{"compound": "Pca2_1 HfO₂ (011) slab in vacuum (8 cation layers)", "system": "polar axis along c, 3 O per surface replaced by 2 F each, per 37 Å² cell", "method": "LDA on r2SCAN+rVV10 geometries", "remark": "not checked against measurements; includes the effect of the field from its faces' net charge; the bare film is only metastable", "reaction energy ΔEr of the pristine film with HF, releasing H₂O, per O replaced by 2 F (negative if favourable) [eV]": -2.134}